{"compound": "GeCl2(OH)–OGeH3 + H3O⁺(aq) (Ge–O acid hydrolysis, GeO2 cluster model)", "system": "3 further explicit waters, etchant at 1 mol/L, associative path", "method": "ωB97M-V/SMD//B3LYP-D4", "remark": "this method missed its lab check; in ωB97M-V/SMD it lies below a neighboring minimum, so is no barrier from that side", "ΔG(separated reactants → TS2) at 25 °C (H transfer) [kJ/mol]": 44.4, "Gibbs free energy of TS3 (H transfer) relative to the separated reactants at 25 °C [kJ/mol]": 43.8}
{"compound": "4H-SiC(0001), with one H on each top Si atom, after adsorbing 1.0 O per nm²", "system": "reaction H2O(g) → O(surface) + H2(g), 0.98 nm² cell", "method": "HSE06//r²SCAN+rVV10", "remark": "r2SCAN+rVV10 missed its lab check on metals; on the hexagonally stacked one of this polytype's two terraces", "ΔEr averaged over coverage from 0 to this value [eV]": -0.71}
{"compound": "clean NiAl(110)", "system": "reacted B2H6 (split into B2H5 (on Al and Ni) and H (on Ni)), coverage 1.08 per nm²", "method": "r²SCAN on r²SCAN+rVV10 geometries", "remark": "other products may be lower", "work function of the adsorbate-covered surface [eV]": 4.52}
{"compound": "silicon (Si)", "space_group": "Fd-3m", "system": "in compression along [110], other stresses relaxed", "method": "DFT (r2SCAN)", "deformation energy (0.8% compressive strain) [meV per atom]": 0.7, "deformation energy (2% compressive strain) [meV per atom]": 4.5, "deformation energy (4% compressive strain) [meV per atom]": 18.7, "deformation energy (6% compressive strain) [meV per atom]": 43.4, "deformation energy (8% compressive strain) [meV per atom]": 79.3, "deformation energy (10% compressive strain) [meV per atom]": 126.1}
{"compound": "alpha-germanium selenide", "space_group": "Pnma", "system": "phosphorus-for-germanium substitution (PGe)", "method": "r²SCAN+rVV10 with HSE06 band edges", "remark": "this method missed its lab check", "highest stable defect charge state [e]": 1, "minimum stable charge state [e]": -1}
{"compound": "AlF3 in amorphous form", "system": "reaction Al* + 3 F* + 2 HCl(g) → Al vacancy + AlFCl2(g) + 2 HF(g) at a top Al atom (originally bonded to 5 F), 1.39 nm² cell", "method": "ωB97M-V//r²SCAN+rVV10", "remark": "r2SCAN+rVV10 missed its lab check on which materials etch; one site of one small amorphous model", "overall ΔE per removed atom [eV]": 4.63}
{"compound": "amorphous mixed oxide of indium, gallium and zinc in the atomic proportions 1:3:6", "system": "O atom (neighbours Ga at 1.83 Å (which has 3 O), Ga at 2.04 Å (5 O), In at 2.17 Å (5 O), Zn at 2.39 Å (5 O); 3.08 Å from the defect) at an O vacancy (charge +1; the missing O was bonded to 2 Ga and 1 Zn; nearest metals Ga at 1.7 Å, Ga at 1.8 Å, Zn at 2.6 Å, Zn at 3.2 Å and Ga at 3.3 Å)", "method": "LAK on r²SCAN geometries", "remark": "not checked against measurements; a learned potential made the glass; this form is never the stable one in HSE06", "A_iso(¹⁷O) [MHz]": -23.5, "smallest-magnitude principal value of the ¹⁷O hyperfine tensor [MHz]": -10.5, "intermediate-magnitude principal value of the ¹⁷O hyperfine tensor [MHz]": -11.2, "¹⁷O hyperfine coupling Azz (largest-magnitude principal value) [MHz]": -48.9}
{"compound": "amorphous In-Zn oxide (In:Zn = 1:5)", "system": "Zn atom (bonded to 4 O at 1.92 to 2.23 Å), defect-free, quenched sample 2", "method": "HSE06 on r²SCAN geometries", "remark": "such values missed their lab check; a learned potential made the glass", "QCC C_Q for Zn-67 [MHz]": 23.0}